| crystal | case | theory | remark | ΔΦ_e, positive for increasing effective work function [eV] |
|---|---|---|---|---|
| La on Hf's site in a stack of monoclinic HfO2(010) between Pt(111) electrodes | distance 2.3 Å to the electrode's outermost atomic plane, interface 1, bonds to 7 O, 9.4×10¹³ cm⁻² | DFT (r2SCAN) | one site in one model; includes another atom's leaving its site; only its sign was checked against measurements | 0.00 |